At the r2SCAN+rVV10 level, Mg3TeSe2 (Immm) shows a crystallographic density Dx of 4.47 g/cc, a formation energy with respect to competing phases of 42 meV atom⁻¹ and a cohesion energy of 3.51 eV per atom.

At the r²SCAN level, ordered ZnTe0.5S0.5 (Cm) shows a crystallographic density Dx of 5.08 g/cc, a formation energy with respect to competing phases of 50 meV atom⁻¹ and a cohesion energy of 2.77 eV per atom.

According to r²SCAN, Zr2NiPdSn2 (P-4m2) has a crystallographic density Dx of 7.99 g/cc, a formation energy with respect to competing phases of 10 meV atom⁻¹ and a cohesion energy of 5.24 eV per atom.

At the r2SCAN+rVV10 level, lithium neodymium sulfide (LiNdS2) (R-3m) shows a crystallographic density Dx of 4.09 g/cc and a formation energy with respect to competing phases of 29 meV atom⁻¹.

According to r2SCAN+U, cobalt thorium oxide (CoThO3) (Pnma) has a crystallographic density Dx of 9.06 g/cc and a formation energy with respect to competing phases of 99 meV atom⁻¹.

According to r²SCAN, MnAg5Sb2 (Pmm2) has a crystallographic density Dx of 8.95 g/cc, a formation energy with respect to competing phases of 113 meV atom⁻¹, a cohesion energy of 2.78 eV per atom and a density of states at the Fermi level of 0.26 per eV per atom.

According to r2SCAN+rVV10, anti-ThCr2Si2-type Gd2BiO2 has a crystallographic density Dx of 9.00 g/cc, a formation energy with respect to competing phases of -104 meV atom⁻¹, a cohesion energy of 6.28 eV per atom and a density of states at the Fermi level of 0.12 per eV per atom.

At the r2SCAN+rVV10 level, lanthanum rhodium telluride (La9Rh2Te7) (Immm) shows a crystallographic density Dx of 6.66 g/cc, a formation energy with respect to competing phases of 37 meV atom⁻¹, a cohesion energy of 5.30 eV per atom and a density of states at the Fermi level of 0.68 per eV per atom.

At the r²SCAN level, vanadium tungsten oxide (V2W2O11) (Pbam) shows a crystallographic density Dx of 4.93 g/cc, a formation energy with respect to competing phases of 105 meV atom⁻¹ and a cohesion energy of 6.05 eV per atom.

According to r2SCAN+rVV10, ordered CuIn0.75Al0.25Se2 (P1) has a crystallographic density Dx of 5.56 g/cc, a formation energy with respect to competing phases of 3 meV atom⁻¹ and a cohesion energy of 3.70 eV per atom.

At the r²SCAN level, manganese indium boride (Mn12In4B3) (Im-3m) shows a crystallographic density Dx of 6.82 g/cc, a formation energy with respect to competing phases of 64 meV atom⁻¹, a cohesion energy of 3.63 eV per atom and a density of states at the Fermi level of 0.49 per eV per atom.

At the r2SCAN+rVV10 level, RbKPbSnBr2Cl4 (P21/m) shows a crystallographic density Dx of 4.18 g/cc, a formation energy with respect to competing phases of 21 meV atom⁻¹ and a cohesion energy of 3.27 eV per atom.

According to r2SCAN+rVV10, Cu2Cd2Zn5GeS10 (Pmm2) has a crystallographic density Dx of 4.45 g/cc, a formation energy with respect to competing phases of 33 meV atom⁻¹ and a cohesion energy of 3.45 eV per atom.

At the r²SCAN level, Ti3C2O (P-3m1) shows a crystallographic density Dx of 5.04 g/cc, a cohesion energy of 7.00 eV per atom and a density of states at the Fermi level of 0.293 per eV per atom.

At the r²SCAN level, Mn2Fe2BAs2 (I4/m) shows a crystallographic density Dx of 7.20 g/cc, a cohesion energy of 4.18 eV per atom and a density of states at the Fermi level of 0.345 per eV per atom.

At the r2SCAN+rVV10 level, In2Al4AsP5 (Cm) shows a crystallographic density Dx of 3.52 g/cc, a formation energy with respect to competing phases of 17 meV atom⁻¹ and a cohesion energy of 4.01 eV per atom.

According to r2SCAN+rVV10, ordered MgTe0.75Se0.25 (I-42m) has a crystallographic density Dx of 3.70 g/cc, a formation energy with respect to competing phases of 15 meV atom⁻¹ and a cohesion energy of 3.31 eV per atom.

At the r²SCAN level, LaYAl2O6 (Pmc21) shows a crystallographic density Dx of 5.92 g/cc, a formation energy with respect to competing phases of 24 meV atom⁻¹ and a cohesion energy of 6.83 eV per atom.

According to r²SCAN, Ag21Cd3Si7BO32 (R3) has a crystallographic density Dx of 6.62 g/cc, a formation energy with respect to competing phases of 49 meV atom⁻¹, a cohesion energy of 4.28 eV per atom and a density of states at the Fermi level of 0.33 per eV per atom.

According to r²SCAN, ordered PtGa1.5Al0.5 (Pn-3m) has a crystallographic density Dx of 10.00 g/cc, a formation energy with respect to competing phases of 7 meV atom⁻¹, a cohesion energy of 4.63 eV per atom and a density of states at the Fermi level of 0.37 per eV per atom.

At the r²SCAN level, CuZr2(AsO4)3 (R-3c) shows a crystallographic density Dx of 4.06 g/cc, a formation energy with respect to competing phases of 45 meV atom⁻¹ and a cohesion energy of 5.26 eV per atom.

According to r2SCAN+rVV10, HfZrGe2SbTe (P4/nmm) has a crystallographic density Dx of 8.74 g/cc, a cohesion energy of 5.08 eV per atom and a density of states at the Fermi level of 0.214 per eV per atom.

At the r2SCAN+rVV10 level, Ru3Ge4As3 (Im-3m) shows a crystallographic density Dx of 8.42 g/cc, a formation energy with respect to competing phases of 85 meV atom⁻¹ and a cohesion energy of 4.81 eV per atom.

At the r²SCAN level, Hf2TiSi4SbSe (Amm2) shows a crystallographic density Dx of 7.65 g/cc, a formation energy with respect to competing phases of 27 meV atom⁻¹, a cohesion energy of 5.28 eV per atom and a density of states at the Fermi level of 0.20 per eV per atom.

According to r²SCAN, CuAl2PN4 (Pnma) has a crystallographic density Dx of 4.17 g/cc, a formation energy with respect to competing phases of 34 meV atom⁻¹ and a cohesion energy of 5.17 eV per atom.

According to r²SCAN, Fe14Si4Te5 (Cmmm) has a crystallographic density Dx of 7.01 g/cc, a formation energy with respect to competing phases of 277 meV atom⁻¹, a cohesion energy of 4.06 eV per atom and a density of states at the Fermi level of 0.48 per eV per atom.

At the r²SCAN level, Ti2B2C (R-3m) shows a crystallographic density Dx of 4.68 g/cc, a formation energy with respect to competing phases of 9 meV atom⁻¹, a cohesion energy of 6.93 eV per atom and a density of states at the Fermi level of 0.10 per eV per atom.

At the r²SCAN level, strontium titanium fluoride (SrTiF6) (P42/mcm) shows a crystallographic density Dx of 3.70 g/cc, a formation energy with respect to competing phases of -71 meV atom⁻¹ and a cohesion energy of 5.38 eV per atom.

At the r2SCAN+rVV10 level, zirconium titanium molybdenum oxide (ZrTi4MoO13) (C2/m) shows a crystallographic density Dx of 4.28 g/cc, a formation energy with respect to competing phases of 42 meV atom⁻¹ and a cohesion energy of 6.75 eV per atom.

At the r2SCAN+U level, GdBi22Cu8ScO48 (C2) shows a crystallographic density Dx of 8.47 g/cc and a formation energy with respect to competing phases of 82 meV atom⁻¹.

At the r²SCAN level, CsTe2O6 (R-3m) shows a crystallographic density Dx of 5.66 g/cc, a formation energy with respect to competing phases of -98 meV atom⁻¹ and a cohesion energy of 3.76 eV per atom.

According to r²SCAN, copper niobium oxide (CuNbO3) (P-1) has a crystallographic density Dx of 4.71 g/cc, a formation energy with respect to competing phases of 48 meV atom⁻¹ and a cohesion energy of 5.90 eV per atom.